[r2SCAN with HSE06 band edges] Ca2Zr3O8 in #12, substitutional Al impurity at the Zr site, position 2a, x/a = 0, y/b = 0, z/c = 0: Huang–Rhys factor (lower bound) for electron capture in the 0 charge state = 23.1